Computed values

NiCo2Se4 (C2/m), (010) surface, 5.3 Å film
functional: r²SCAN
mean density of states in a window of roughly ±0.2 eV centred on E_F: 0.509 states/eV per atom
near-E_F spin polarization: -27.22 %
maximum site-projected spin moment: 0.951 μB

(110) MgCdTe2 surface (#26), 15.8 Å slab
functional: r2SCAN+D4
E_surf: 0.37 J/m²

SnGeSeTe (#6), two-dimensional crystal, 1 ML
functional: rev-vdW-DF2
cleaving energy: 0.52 J/m²

HgGa4Sb4Te (#160)
functional: SevenNet-l3i5 (machine-learned potential)
frequency of the lowest Γ-point optical mode (negative values denote imaginary frequencies): 20.37 1/cm

LaAg2Zn2, slab cut parallel to the (100) plane, thickness t ≈ 8 Å (ordered-cell indices), Au substitution at the outermost Ag sites
functional: HSE
work function Φ: 3.53 eV

CaHgSn (#186)
functional: r2SCAN-L
mean density of states in a window of roughly ±0.2 eV centred on E_F: 0.136 states/eV per atom

YPd5Ga (#123), neutral Y vacancy (VY), calculated in a cell of 28 atoms
functional: r²SCAN
mean radial shift ⟨Δr⟩ of the defect's first neighbours (negative if inward): -0.080 Å
maximum atomic displacement in the host lattice: 0.091 Å

KLi2AsBr6 (R-3)
functional: GGA-PBEsol
m_e*: 0.79 m0

Sn3Ge2SiN8 (#160), neutral N vacancy (VN) (site 3 of 4), pure-element reservoirs, 56-atom supercell
functional: GAM
remark: doubtful: it includes the strain energy of another functional's geometry
formation energy E_f: 1.16 eV

Pr2Pt2In (#127)
functional: GGA-PBEsol
formation energy from the elements: -0.95 eV atom⁻¹

(110) Pd5Ge surface (#12), 4.4 Å slab
functional: r²SCAN
E_surf: 1.44 J/m²

SrScAgTe3 (#63)
functional: PBE0
calculated band gap E_g: 1.74 eV

NbW2Mo (#216), W-site Re (ReW) (next to 4 Mo and 4 W), 1 out of 16
functional: r2SCAN+SOC
substitutional energy: -0.29 eV

Ba2TiSnO6 (#123)
functional: SevenNet-l3i5+D3(BJ) (machine-learned potential)
Voigt–Reuss–Hill shear modulus: 99.22 GPa
polycrystalline Young's modulus (Hill): 245.5 GPa
elastic tensor component C11: 296.5 GPa
elastic tensor component C12: 85.59 GPa
elastic tensor component C13: 90.74 GPa
elastic tensor component C33: 274.6 GPa

Pt2NiCuAl6 (Cm), (010) surface, 4.1 Å film
functional: GGA-PBEsol
E_surf: 1.60 J/m²

Nb2Pd (#129), Nb-site Hf (HfNb) (next to 13 Nb and 1 Pd), 1 out of 16
functional: rev-vdW-DF2
mean density of states in a window of roughly ±0.4 eV centred on E_F: 0.878 states/eV per atom